Simulation summary

## Si-terminated PtSi(011) with one Pt atom 1.0 Å below the surface replaced by In, off-site relaxation of In, indices for a cell with b < a < c
BEEF-vdW on rescaled rev-vdW-DF2 geometries results
remark: the same calculation in rev-vdW-DF2 missed its lab check on pure metals
substitution energy (In taken from gaseous InH3 minus 3/2 H2, Pt returned to solid Pt): -0.84 eV

## [Ti(H3SiO4)(OH)(H2O)4]²⁺ + H4SiO4 ⇌ [Ti(H3SiO4)2(H2O)4]²⁺ + H2O in water, ligand, in any protonation state: silicate
ωB97M-V/SMD//B3LYP-D4 with no outer waters results
remark: not checked against measurements, and ωB97M-V/SMD's mean absolute error on binding constants is 8.1 log units
log10 of the equilibrium constant at 25 °C: -0.4
standard Gibbs energy of reaction at 25 °C: 2.2 kJ/mol

## gas-phase reaction cyclo[C(CH3)CH2CH2CH2CH2CH] → cyclo[C(CH3)CHCH2CH2CHCH] + H2
PBE0-D3(BJ) results
remark: the same calculation in ωB97M-V missed its lab check on main-group barriers
activation enthalpy at 298 K (one step): 248.5 kJ/mol
activation entropy at 298 K and 1 bar (one step): -2 J/(mol K)

## melt-quenched amorphous InGaZnO4 (quench rate 270 K/ps), O atom (bonded to 3 In and 1 Ga; 2.78 Å from the defect) at interstitial H (charge -1; as H on metal; nearest metals Zn at 1.7 Å, In at 1.9 Å, Zn at 2.6 Å, Ga at 2.8 Å and Ga at 3.0 Å)
LAK on r²SCAN geometries results
remark: such values missed their lab check; a learned potential made the glass; usually not the lowest form at this charge
quadrupole coupling C_Q of ¹⁷O: -2.71 MHz

## SiH3SiH2 adsorbed on Ru(0001) with an O precoverage of 5.9 nm⁻², supercell area of 1.02 nm²
optB88-vdW//rev-vdW-DF2 results
remark: the same calculation in rev-vdW-DF2 missed its lab check on clean surfaces; an adsorbate has partly split; an adsorbed state may be short-lived
change in adsorption energy from the clean surface (positive if weaker): 1.06 eV

## Cu (copper) in #225, randomly distributed substitutional P on Cu sites, defect-to-lattice-site ratio 5.8:100
PBEsol results
typical distance from P to the nearest P: 3.40 Å
typical distance from P to the nearest Cu: 2.42 Å
typical distance from Cu to the nearest Cu: 2.50 Å

## Au (gold), Ir_{Au}
PBEsol results
remark: this method missed its lab check
change in formation energy at a hydrostatic volume change of -1.5%: -53 meV
change in formation energy at a hydrostatic volume change of +1.5%: 51 meV
change in formation energy at -2% biaxial strain in the (111) plane: -46 meV
change in formation energy at +2% biaxial strain in the (111) plane: 51 meV
change in formation energy at -1% strain under uniaxial stress along [100]: -1 meV
change in formation energy at +1% strain under uniaxial stress along [100]: 2 meV

## CaIn2Ni in #63, r2SCAN-relaxed structure, a < c < b
r2SCAN results
product ρλ of resistivity and mean free path (constant mean free path, along a): 14.4 ×10⁻¹⁶ Ω m²
product ρλ of resistivity and mean free path (constant mean free path, along b): 21.8 ×10⁻¹⁶ Ω m²
product ρλ of resistivity and mean free path (constant mean free path, along c): 11.2 ×10⁻¹⁶ Ω m²
product ρλ of resistivity and mean free path (constant mean free path, from the conductivity's mean over directions): 14.7 ×10⁻¹⁶ Ω m²